{"compound": "4H-carborundum", "space_group": "P6_3mc", "system": "Sn(C), 4H polytype, hexagonal (h) C site, neutral, averaged over directions", "method": "r2SCAN + T-matrix and Boltzmann transport", "remark": "this method missed its lab check", "lattice thermal conductivity at 300 K (1e17 defects/cm³) [W/(m K)]": 422, "lattice thermal conductivity at 300 K (1e18 defects/cm³) [W/(m K)]": 389, "lattice thermal conductivity at 300 K (1e19 defects/cm³) [W/(m K)]": 297, "lattice thermal conductivity at 300 K (1e20 defects/cm³) [W/(m K)]": 145}
{"compound": "gallium monoarsenide", "system": "W(Ga), charge +1, 2 unpaired electrons, no free-carrier scattering, 1e20 defects/cm³", "method": "PBEsol (partly with r2SCAN force constants) + T-matrix and Boltzmann transport", "remark": "the same calculation in r2SCAN missed its lab check on dopants that give free carriers; leaves out scattering by the defect's spin or reorientation", "lattice thermal conductivity at 300 K (with only the defect's mass change) [W/(m K)]": 23.0}
{"compound": "bixbyite diindium trioxide", "space_group": "Ia-3", "system": "vacancy on the O sublattice, charge +2, no free-carrier scattering, 1e20 defects/cm³", "method": "HSE06 (partly with r2SCAN force constants) + T-matrix and Boltzmann transport", "remark": "the same calculation in r2SCAN missed its lab check on dopants that give free carriers; the defect's scattering is probably a little low; the change in the bonds probably reaches beyond the atoms calculated; a lower structure may have been missed; this charge state may not be the stable one", "lattice thermal conductivity at 300 K (free paths limited by boundaries to 20 nm) [W/(m K)]": 3.41, "lattice thermal conductivity at 300 K (free paths limited by boundaries to 100 nm) [W/(m K)]": 5.44, "lattice thermal conductivity at 300 K (free paths limited by boundaries to 1000 nm) [W/(m K)]": 8.93}
{"compound": "rhombohedral IGZO", "space_group": "R3m", "system": "Na(In), ordered model, charge -2, no free-carrier scattering, 1e20 defects/cm³, averaged over directions", "method": "PBEsol (partly with r2SCAN force constants) + T-matrix and Boltzmann transport", "remark": "the same calculation in r2SCAN missed its lab check on dopants that give free carriers; the change in the bonds probably reaches beyond the atoms calculated; the real, disordered material conducts heat much less well", "lattice thermal conductivity at 300 K (with only the defect's mass change) [W/(m K)]": 21.6}
{"compound": "magnesium monoxide", "system": "In(Mg), charge +1, no free-carrier scattering, 1e20 defects/cm³", "method": "PBEsol (partly with r2SCAN force constants) + T-matrix and Boltzmann transport", "remark": "the same calculation in r2SCAN missed its lab check on dopants that give free carriers", "lattice thermal conductivity at 300 K (with only the defect's mass change) [W/(m K)]": 44.0}
{"compound": "indium monophosphide", "system": "Ru(In), charge +1, no free-carrier scattering, 1e20 defects/cm³", "method": "PBEsol (partly with r2SCAN force constants) + T-matrix and Boltzmann transport", "remark": "the same calculation in r2SCAN missed its lab check on dopants that give free carriers; the defect's scattering is probably a little low; from a small supercell, whose images affect the defect strongly", "lattice thermal conductivity at 300 K (free paths limited by boundaries to 20 nm) [W/(m K)]": 3.55, "lattice thermal conductivity at 300 K (free paths limited by boundaries to 100 nm) [W/(m K)]": 7.68, "lattice thermal conductivity at 300 K (free paths limited by boundaries to 1000 nm) [W/(m K)]": 16.2}
{"compound": "cubic BAs", "space_group": "F-43m", "system": "interstitial Cu, charge +1, no free-carrier scattering, 1e20 defects/cm³", "method": "HSE06 (partly with r2SCAN force constants) + T-matrix and Boltzmann transport", "remark": "the same calculation in r2SCAN missed its lab check on dopants that give free carriers", "lattice thermal conductivity at 300 K (free paths limited by boundaries to 20 nm) [W/(m K)]": 19.1, "lattice thermal conductivity at 300 K (free paths limited by boundaries to 100 nm) [W/(m K)]": 49.4, "lattice thermal conductivity at 300 K (free paths limited by boundaries to 1000 nm) [W/(m K)]": 92.5}
{"compound": "zinc-blende Ge0.5Si0.5", "space_group": "F-43m", "system": "B(Si), ordered model, charge -1, no free-carrier scattering", "method": "r2SCAN + T-matrix and Boltzmann transport", "remark": "this method missed its lab check on dopants that give free carriers; the real, disordered material conducts heat much less well", "lattice thermal conductivity at 300 K (1e17 defects/cm³) [W/(m K)]": 128, "lattice thermal conductivity at 300 K (1e18 defects/cm³) [W/(m K)]": 127, "lattice thermal conductivity at 300 K (1e19 defects/cm³) [W/(m K)]": 124, "lattice thermal conductivity at 300 K (1e20 defects/cm³) [W/(m K)]": 102, "lattice thermal conductivity at 300 K (1e21 defects/cm³) [W/(m K)]": 57.6}
{"compound": "aluminium nitride", "system": "P(Al), charge -2, P relaxed off the site, no free-carrier scattering, averaged over directions", "method": "r2SCAN + T-matrix and Boltzmann transport", "remark": "this method missed its lab check on dopants that give free carriers; the defect's scattering is probably a little low", "lattice thermal conductivity at 300 K (1e17 defects/cm³) [W/(m K)]": 342, "lattice thermal conductivity at 300 K (1e18 defects/cm³) [W/(m K)]": 325, "lattice thermal conductivity at 300 K (1e19 defects/cm³) [W/(m K)]": 241, "lattice thermal conductivity at 300 K (1e20 defects/cm³) [W/(m K)]": 97.0}
{"compound": "zinc-blende boron nitride", "system": "As(N), neutral, 1e20 defects/cm³", "method": "HSE06 (partly with r2SCAN force constants) + T-matrix and Boltzmann transport", "remark": "the same calculation in r2SCAN missed its lab check", "lattice thermal conductivity at 300 K (free paths limited by boundaries to 20 nm) [W/(m K)]": 56.4, "lattice thermal conductivity at 300 K (free paths limited by boundaries to 100 nm) [W/(m K)]": 133, "lattice thermal conductivity at 300 K (free paths limited by boundaries to 1000 nm) [W/(m K)]": 226}
{"compound": "alpha-Ga2O3", "space_group": "R-3c", "system": "interstitial Li, charge +1, no free-carrier scattering, 1e20 defects/cm³", "method": "PBEsol (partly with r2SCAN force constants) + T-matrix and Boltzmann transport", "remark": "the same calculation in r2SCAN missed its lab check on dopants that give free carriers; the defect's scattering is probably a little low", "lattice thermal conductivity at 300 K (perpendicular to c) [W/(m K)]": 14.1, "lattice thermal conductivity at 300 K (along c) [W/(m K)]": 14.5}
{"compound": "zinc-blende GaP", "space_group": "F-43m", "system": "Ge on Ga's site, charge +1, no free-carrier scattering", "method": "r2SCAN + T-matrix and Boltzmann transport", "remark": "this method missed its lab check on dopants that give free carriers; the defect's scattering is probably a little low", "lattice thermal conductivity at 300 K (1e17 defects/cm³) [W/(m K)]": 104, "lattice thermal conductivity at 300 K (1e18 defects/cm³) [W/(m K)]": 104, "lattice thermal conductivity at 300 K (1e19 defects/cm³) [W/(m K)]": 103, "lattice thermal conductivity at 300 K (1e20 defects/cm³) [W/(m K)]": 96.0, "lattice thermal conductivity at 300 K (1e21 defects/cm³) [W/(m K)]": 66.1}
{"compound": "aluminium arsenide", "system": "Sb(Al), neutral", "method": "r2SCAN + T-matrix and Boltzmann transport", "remark": "this method missed its lab check", "lattice thermal conductivity at 300 K (1e17 defects/cm³) [W/(m K)]": 99.3, "lattice thermal conductivity at 300 K (1e18 defects/cm³) [W/(m K)]": 91.6, "lattice thermal conductivity at 300 K (1e19 defects/cm³) [W/(m K)]": 62.0, "lattice thermal conductivity at 300 K (1e20 defects/cm³) [W/(m K)]": 23.3, "lattice thermal conductivity at 300 K (1e21 defects/cm³) [W/(m K)]": 6.53}
{"compound": "m-hafnium(IV) oxide", "system": "Sn(Hf), neutral, 1e20 defects/cm³, axes a < b < c", "method": "PBEsol (partly with r2SCAN force constants) + T-matrix and Boltzmann transport", "remark": "the same calculation in r2SCAN missed its lab check; the host's anharmonic force constants fit less well than usual", "lattice thermal conductivity at 300 K (along a) [W/(m K)]": 12.4, "lattice thermal conductivity at 300 K (along b) [W/(m K)]": 14.3, "lattice thermal conductivity at 300 K (perpendicular to a and b) [W/(m K)]": 10.8}
{"compound": "elemental silicon", "system": "Ru(Si), neutral, 1e20 defects/cm³", "method": "HSE06 (partly with r2SCAN force constants) + T-matrix and Boltzmann transport", "remark": "the same calculation in r2SCAN missed its lab check; from a small supercell, whose images affect the defect strongly", "lattice thermal conductivity at 300 K (with only the defect's mass change) [W/(m K)]": 88.6, "lattice thermal conductivity at 300 K (with only the defect's force-constant change) [W/(m K)]": 135}
{"compound": "alpha-aluminum(III) oxide", "space_group": "R-3c", "system": "Nb(Al), charge +2, no free-carrier scattering, averaged over directions", "method": "PBEsol (partly with r2SCAN force constants) + T-matrix and Boltzmann transport", "remark": "the same calculation in r2SCAN missed its lab check on dopants that give free carriers; the defect's scattering is probably a little low; may not be converged in the phonon mesh", "lattice thermal conductivity at 300 K (1e17 defects/cm³) [W/(m K)]": 36.4, "lattice thermal conductivity at 300 K (1e18 defects/cm³) [W/(m K)]": 36.2, "lattice thermal conductivity at 300 K (1e19 defects/cm³) [W/(m K)]": 34.5, "lattice thermal conductivity at 300 K (1e20 defects/cm³) [W/(m K)]": 26.2, "lattice thermal conductivity at 300 K (1e21 defects/cm³) [W/(m K)]": 12.9}